Computed values

Calculations on AlN in #194 (atoms initially in the NiAs-type arrangement) with PBEsol yield a shear modulus (Hill average) of 188.3 GPa, a Young's modulus (Hill average) of 452.1 GPa, an energy relative to the zinc blende structure of 245.6 meV/atom, a Poisson's ratio (Hill average) of 0.201 and a longitudinal speed of sound in a polycrystal of 11.18 km/s. In the lab, AlN (P63mc) shows a shear modulus of 131 GPa and a longitudinal speed of sound of 10.45 km/s (ceramic, sintered, 4-6 um grains, 1-2% voids). In the lab, AlN (hexagonal, P63mc) shows a Young's modulus of 330 GPa and a Poisson's ratio of 0.25 (ceramic). Calculations on 1T-HfSe2 in P-3m1 (+2% biaxial strain in the (0001) plane) with PBE+D3(BJ) yield a lowest optical phonon at the zone centre (negative if imaginary) of 98.66 cm⁻¹. With PET-OMat-S (machine-learned potential), we obtain for ScPtCu4 in F-43m (remark: without LO-TO splitting) a highest zone-center phonon frequency of 333 cm⁻¹. Calculations on TaSi4C5 in #160 with PET-OMat-S (machine-learned potential) yield an elastic constant C44 of 71.98 GPa, a Poisson's ratio (Hill average) of 0.254, a longitudinal speed of sound in a polycrystal of 8.297 km/s, a transverse speed of sound in a polycrystal of 4.763 km/s and an elastic Debye temperature of 703.1 K. Calculations on ZnCr2S4 in #227 (in the unit cell of CdCr2S4) with PBE yield a mean electron effective mass of 0.26 electron masses. With r2SCAN, we obtain for HgBe3S2Se2 in #25 a volume of 18.4 Å³ per atom. Calculations on ordered Ta0.5Nb0.5C in #187 with PBEsol yield a density of 9.592 g/cm³, a mean distance to the nearest neighbour of 2.131 Å, a lattice constant a of 3.690 Å, a lattice constant c of 4.373 Å and a mean distance from the C site to its 4 nearest neighbours of 2.144 Å. Calculations on ordered NaTa0.5Nb0.5O3 in #146 with HSE06@PBE yield a calculated smallest direct gap of 6.263 eV.